Computed values

compound  space group  case  method  remark  result
bare C54-TiSi2(001)  -  Cl atom (bonded to Mo) of intact adsorbed MoCl5, coverage 0.64 per nm²  r2SCAN on r2SCAN+rVV10 geometries  the thin slab distorts; the surface is metastable, as it has a lower form; at best metastable, as a reacted form is lower  initial-state Bader charge of Cl (no core hole) -0.58 e
(101)-oriented α-cristobalite SiO2 with a single-silanol surface concentration of 4.9 × 10¹⁴ cm⁻²  -  N atom (in C2H7Cl2HfN2; bonded to H, N and Hf) of the adsorbed product of the step O-HfCl3* + Me2NNH2 → O-HfCl2(NHNMe2)* + HCl (earlier: HfCl4 binds at O-H and loses Cl as HCl), θ = 0.61 nm⁻²  r2SCAN ΔSCF on r2SCAN+rVV10 geometries  not checked against measurements; the product may have lower forms  core-level N 1s binding-energy shift (relative to N bonded to 2 H and N in gaseous Me2NNH2) -1.45 eV; initial-state part of the N 1s shift (relative to N bonded to 2 H and N in gaseous Me2NNH2) 0.30 eV; final-state (screening) part of the N 1s shift (relative to N bonded to 2 H and N in gaseous Me2NNH2) -1.75 eV
SiIOCH(CH2N(CH3)2)(CH3) adsorbed on NiSi(010) with mixed Ni/Si termination (lattice axes ordered b < a < c)  -  -  rev-vdW-DF2  some starts fell apart, so it may be short-lived  d(O–Si) in the adsorbate 1.68 angstrom; d(Si–I) in the adsorbate 2.56 angstrom
reaction Hf(N(CH3)2)3Cp(NH)* → Hf(N(CH3)2)3(Cp)* + NH* on Hf/N-terminated HfN(100)  -  -  r2SCAN+rVV10//rev-vdW-DF2  the same calculation in rev-vdW-DF2 missed its lab check; a much lower path may exist  ETS − EIS, with the adsorbed reactant as initial state 3.46 eV
NH2/NH-terminated β-Si3N4(0001) (6.0 and 6.0 nm⁻², respectively)  -  reaction N-H* + GeH4 → N-GeH3* + H2 (first ligand exchange), cell area 1.50 nm²  r2SCAN+rVV10  -  E_HOMO − E_vac of the slab after the reaction step with any gaseous product removed -4.43 eV; slab LUMO energy relative to vacuum after the reaction step (any gaseous product removed) -0.66 eV; reaction-induced change in the cell's outward surface dipole, with any gaseous byproduct removed, relative to the surface before the step -0.15 e Å
Ru  P6_3/mmc, no. 194  brittle cleavage on a (0001) plane containing an interstitial hydrogen layer, H areal density 5.26 nm⁻², i.e. 1 per 3 in-plane primitive cells, uncharged cell, interlayer spacing 2.13 Å at the cut  r2SCAN  -  unrelaxed E_sep (opening δ = 0.25 Å) 0.456 J/m2; unrelaxed E_sep (opening δ = 0.45 Å) 1.113 J/m2; unrelaxed E_sep (opening δ = 0.51 Å) 1.322 J/m2; unrelaxed E_sep (opening δ = 0.65 Å) 1.807 J/m2; unrelaxed E_sep (opening δ = 0.9 Å) 2.612 J/m2; unrelaxed E_sep (opening δ = 1.4 Å) 3.797 J/m2
amorphous gallium-zinc oxide (5:1 Ga:Zn)  -  O atom (bonded to 2 Ga and 1 Zn at 1.83 to 2.00 Å) (the lower in coupling of 2 such), defect-free quenched configuration #5  r2SCAN with semicore states  such values missed their lab check; a learned potential made the glass  oxygen-17 quadrupolar coupling C_Q -5.34 MHz
amorphous In2O3  -  O atom (bonded to 3 In at 2.05 to 2.08 Å), defect-free quenched configuration #5  LAK on r2SCAN geometries  such values missed their lab check; a learned potential made the glass  oxygen-17 quadrupolar coupling C_Q 4.46 MHz
protonolysis reaction W(CH3O)Br4(g) + CH3OH(g) → W(CH3O)2Br3(g) + HBr(g)  -  -  PBE0-D3(BJ)//ωB97X-D3(BJ)  the same calculation in ωB97M-V missed its lab check on transition metals' reaction enthalpies; strong spin-orbit coupling is left out  H(products) − H(reactants) at 298 K -22.9 kJ mol⁻¹
F-43m GaAs containing 6.9×10²⁰ cm⁻³ of Tl_Ga defects (3.12% of Ga sites)  -  periodically doped with neutral impurities, r2SCAN cell parameters from before doping, excluding SOC  HSE06 on r2SCAN geometries  not checked against measurements  conduction band velocity normalized to the undoped band's at the level one electron per dopant would reach (corrected for the dopant array's band folding) 1; retained spectral weight (unfolded conduction band, at the level for 1 electron/dopant) 98 %; relative Tl weight in conduction-band states at the one-electron-per-dopant filling level 3.2 %; fraction of the conduction band on the replaced host atom prior to doping, at the filling level for one electron per dopant 1.9 %
HfO2  Pca2_1, no. 29  (Vac_O–Mg_Hf) defect complex, charge +1, spin 1/2, on the O site with 3 Hf at a mean 2.10 Å, about C1 symmetry, nucleus: Mg with 6 O at 2.05 to 2.27 Å, part of the defect, 2.24 Å from the atom with the most spin  r2SCAN on HSE06 geometries  this charge is never the stable one; the electron may be partly the host's own; the isotropic part lacks core polarization  isotropic hyperfine constant a(²⁵Mg) 1.55 MHz; b(²⁵Mg) = (A∥ − a)/2 -0.23 MHz
interstitial Si near the interface of SiO2 on Si(001) (model 3)  -  1.0 Å into the amorphous SiO2 from interface 1, bonded to 3 O at charge +2, bonded to 1 H + 3 Si at charge 0, Fermi level at the VBM of Si, against Si  HSE06  one site in one model; the defect moves or rebonds away from this site; not checked against measurements  defect formation energy E_f for q = +1 2.37 eV
Cu  Fm-3m, no. 225  solute Be atoms  r2SCAN  this method missed its lab check on differences between solutes  equilibrium activation energy for diffusion by the vacancy mechanism, relative to its most stable site 1.79 eV
Pca2₁ HfO2 with 12.5% La on cation sites, compensated by vacancies on 3.12% of O sites  -  (001) layer, +2% biaxial strain, one quasi-random Hf28La4O62 structure, lowest polarization-inversion path found with no constraint on the path, 32 formula units  r2SCAN  not checked against measurements; the polar phase is strongly distorted  polarisation switching barrier 89.7 meV per formula unit
Ir(CH2CHCH2)(a) → Ir(CH2CHCH)(a) + H(a) on the Ir(100) facet  -  -  harmonic transition-state theory on rev-vdW-DF2  this method missed its lab check on barriers  base-10 logarithm of the forward reaction rate constant in s⁻¹ at 200 °C 10.6; base-10 logarithm of the forward reaction rate constant in s⁻¹ at 300 °C 11.1; base-10 logarithm of the forward reaction rate constant in s⁻¹ at 400 °C 11.4; log10 of the reverse rate constant in s⁻¹ at 300 °C, per site at unit coverages 7.7
monoclinic ZrO2  P2_1/c, no. 14  (H_i–Sc_Zr) defect complex, spin-1/2 center with charge +1 and roughly C1 symmetry  HSE06  a lower, rearranged state exists  net unpaired spin on all hydrogen atoms combined 0.00 electrons; net unpaired spin on all oxygen atoms combined 1.04 electrons; net unpaired spin on all scandium atoms combined -0.01 electrons; net unpaired spin on all zirconium atoms combined -0.03 electrons